With r²SCAN, we obtain for a pair made of a substitutional Ga impurity at the Hf site and a substitutional Ti impurity at the Hf site in HZO [Pc] (modeled as an ordered alloy) a binding energy (positive if they attract) (Ga_Hf(0) + Ti_Hf(0) → Ga_Hf–Ti_Hf(0)) of 0.25 eV, a binding energy (positive if they attract) (Ga_Hf(-1) + Ti_Hf(0) → Ga_Hf–Ti_Hf(-1)) of 0.15 eV, a binding energy (positive if they attract) (Ga_Hf(-1) + Ti_Hf(-1) → Ga_Hf–Ti_Hf(-2)) of -0.07 eV and a binding energy (positive if they attract) (Ga_Hf(-1) + Ti_Hf(-2) → Ga_Hf–Ti_Hf(-3)) of -0.17 eV.
With r²SCAN, we obtain for a pair made of a substitutional Ga impurity at the Al site and a substitutional Ge impurity at the Al site in aluminum nitride a binding energy (positive if they attract) (Ga_Al(0) + Ge_Al(+1) → Ga_Al–Ge_Al(+1)) of 0.02 eV and a binding energy (positive if they attract) (Ga_Al(0) + Ge_Al(-1) → Ga_Al–Ge_Al(-1)) of 0.02 eV.
With r²SCAN, we obtain for In on Zn's site next to In on Zn's site in wurtzite ZnO [P63mc] a binding energy (positive if they attract) (In_Zn(+1) + In_Zn(+1) → In_Zn–In_Zn(+2)) of -0.47 eV.
Calculations on a pair made of a H interstitial defect and an O interstitial defect in 4H-silicon carbide with HSE06 yield a binding energy (positive if they attract) (H_i(+1) + O_i(0) → H_i–O_i(+1)) of 1.97 eV and a binding energy (positive if they attract) (H_i(-1) + O_i(0) → H_i–O_i(-1)) of 0.68 eV.
Calculations on a pair made of a substitutional Hf impurity at the Al site and an Al vacancy in rhombohedral perovskite lanthanum aluminate with HSE06 (remark: the host may rearrange around Hf_Al–v_Al(+2); the host may rearrange around v_Al(+1)) yield a binding energy (positive if they attract) (Hf_Al(+1) + v_Al(+1) → Hf_Al–v_Al(+2)) of -0.02 eV.
With PBE0, we obtain for a pair made of a substitutional C impurity at the B site and a substitutional O impurity at the N site in boron nitride [F-43m] a binding energy (positive if they attract) (C_B(+1) + O_N(+1) → C_B–O_N(+2)) of -1.57 eV, a binding energy (positive if they attract) (C_B(0) + O_N(+1) → C_B–O_N(+1)) of 1.86 eV, a binding energy (positive if they attract) (C_B(-1) + O_N(+1) → C_B–O_N(0)) of 2.70 eV and a binding energy (positive if they attract) (C_B(-1) + O_N(0) → C_B–O_N(-1)) of 2.51 eV.
With PBE0, we obtain for a pair made of a substitutional Si impurity at the Hf site and an O self-interstitial in hafnium oxide [Pca21] (remark: the host may rearrange around O_i(+2)) a binding energy (positive if they attract) (Si_Hf(0) + O_i(+2) → Si_Hf–O_i(+2)) of 1.39 eV.
Calculations on a pair made of a substitutional S impurity at the O site and a K interstitial defect in alpha-quartz silica [P3221] with PBE0 (remark: the host may rearrange around S_O–K_i(-1); the host may rearrange around K_i(-1)) yield a binding energy (positive if they attract) (S_O(0) + K_i(-1) → S_O–K_i(-1)) of 0.67 eV.
With PBE0, we obtain for Nb on Zr's site next to interstitial H in monoclinic ZrO2 [P21/c] a binding energy (positive if they attract) (Nb_Zr(+1) + H_i(+1) → Nb_Zr–H_i(+2)) of -0.11 eV, a binding energy (positive if they attract) (Nb_Zr(0) + H_i(+1) → Nb_Zr–H_i(+1)) of 0.09 eV, a binding energy (positive if they attract) (Nb_Zr(+1) + H_i(-1) → Nb_Zr–H_i(0)) of 0.68 eV, a binding energy (positive if they attract) (Nb_Zr(0) + H_i(-1) → Nb_Zr–H_i(-1)) of 0.26 eV and a binding energy (positive if they attract) (Nb_Zr(-1) + H_i(-1) → Nb_Zr–H_i(-2)) of -0.06 eV.
With HSE06, we obtain for a pair made of a substitutional B impurity at the Ga site and a substitutional F impurity at the N site in gallium nitride a binding energy (positive if they attract) (B_Ga(0) + F_N(+2) → B_Ga–F_N(+2)) of 1.20 eV and a binding energy (positive if they attract) (B_Ga(0) + F_N(0) → B_Ga–F_N(0)) of 1.17 eV.
Calculations on a pair made of N on a lattice site and Te on a lattice site in silicon with HSE06 yield a binding energy (positive if they attract) (N_Si(0) + Te_Si(+1) → N_Si–Te_Si(+1)) of 2.49 eV.
With HSE06, we obtain for a pair made of a substitutional Y impurity at the Al site and a substitutional Y impurity at the Al site in α-alumina [R-3c] a binding energy (positive if they attract) (Fermi level at the valence band's top) of 0.05 eV, a binding energy (positive if they attract) (Fermi level at mid-gap) of 0.10 eV, a binding energy (positive if they attract) (Fermi level at the conduction band's bottom) of 0.34 eV and a binding energy (positive if they attract) (between neutral defects) of 0.10 eV.